First-principles data

## hydroxylated α-cristobalite SiO2(101) (single silanols, 4.9 OH/nm²), band of the bend of OH bonded to Si (mixed with the Si-O stretch of OH bonded to Si; the lower in wavenumber of 2 such; 3 modes per cell) at the reacting site before the step O-MoOCl3* + H → O-MoOCl2* + HCl (earlier: MoOCl4 binds at O-H and loses Cl as HCl), cell covering 1.6 square nanometres
r2SCAN+rVV10 results
remark: not checked against measurements
IR band intensity per simulation cell (electric field along the surface normal): 100 km/mol